Simulation summary

Task: estimate the DFT (PBEsol) result for Ta4O5S5 (P-1, no. 2).
Answer: volume 23.3 Å³/atom

Task: estimate the DFT (PBEsol) result for Ti3Nb2Cr3N8 (Pm, no. 6) ((010) in-plane biaxial strain of +1.2%).
Answer: lattice constant a 5.279 Å, lattice constant b 2.964 Å, lattice constant c 9.801 Å, density 6.580 g/cm³, mean distance to the nearest neighbour 2.074 Å and shortest distance from Ti to its first shell of neighbours 2.068 Å

Q: What does r2SCAN meta-GGA give for HfTi5C3N3 (Cm)?
A: The density of states within about 0.4 eV of the Fermi level is 0.298 states/eV per atom.

Q: What does DFT (PBEsol) give for AgTlS2 (I-4m2, no. 119)?
A: The density of states within about 0.2 eV of the Fermi level is 0.698 states/eV per atom and the mean Fermi velocity is 4.363 10⁵ m/s.

Task: estimate the DFT (PBEsol) result for PbSnSe2 (R-3m, no. 166).
Answer: volume 27.3 Å³/atom

Task: estimate the GW (G₀W₀@PBE) result for CSi2O6 (C222, no. 21).
Answer: theoretical band gap 8.81 eV

Q: What does HSE06 hybrid DFT give for Ba2SnTiO6 (P4/mmm, no. 123) (under an applied pressure of 4 GPa)?
A: The theoretical band gap is 3.29 eV.

Q: What does PW91 give for Mo4GaSe8 (F-43m, no. 216)?
A: The theoretical band gap is 0.00 eV.